crystal; system; theory; remark; result
near-interfacial V_O (H added) in Si4O5N2/Si(001); 0.6 Å into the Si from interface 2; TASK; "one site in one model; the same calculation in HSE06 missed its lab check"; transition level above valence band of Si (0/-1) 0.73 eV
an N vacancy near the interface of Si3N4 on Si(001); 0.3 Å into the amorphous Si3N4 from interface 1; HISS; "one site in one model; one charge is only metastable; the defect moves or rebonds away from this site; the carrier is trapped on other atoms nearby; the same calculation in HSE06 missed its lab check"; transition level above valence band of Si (+1/0) 4.29 eV
O-vacancy–H complex near the interface of Hf0.5Zr0.5O2 on SiO2 on Si(001); 0.1 Å into the amorphous SiO2 from interface 2, the first interface of SiO2 with Hf0.5Zr0.5O2; HISS; "one site in one model; a metastable level in HSE06; the passivant doesn't stay bonded at the defect; its depth differs with its charge; the same calculation in HSE06 missed its lab check"; transition level above valence band of Si (+3/+2) 0.82 eV
O vacancy near an interface of the HfO2/SiO2/Si(001) stack; 2.8 Å into the amorphous HfO2 from interface 3, the second interface of SiO2 with HfO2, at a site bonded to 4 Hf; r2SCAN; "one site in one model; one charge is only metastable; the defect moves or rebonds away from this site; a nearby site is lower; a lower state of another sort isn't counted; a lower structure may be missing; the same calculation in HSE06 missed its lab check"; transition level above valence band of Si (+2/+1) 0.82 eV
a Si vacancy near the interface of SiO2 on Si(111); 8.0 Å into the Si from interface 1, at a site bonded to 4 Si; r2SCAN; "one site in one model; a metastable level in HSE06; a nearby site is lower; a lower state of another sort isn't counted; the same calculation in HSE06 missed its lab check"; "transition level above valence band of Si (0/-1) 0.61 eV; transition level above valence band of Si (-1/-2) 0.62 eV"
Si-site N complexed with H in the vicinity of the Si(001)–HfO2 interface; 1.8 Å into the Si from interface 1, the upper (001) face of Si against HfO2; HSE06; "one site in one model; one charge is only metastable; the passivant doesn't stay bonded at the defect; includes a wider rearrangement of the stack; its depth differs with its charge; this method missed its lab check"; "transition level above valence band of Si (+2/0) -1.57 eV; transition level above valence band of Si (+1/0) -3.17 eV; transition level above valence band of Si (0/-1) 2.37 eV"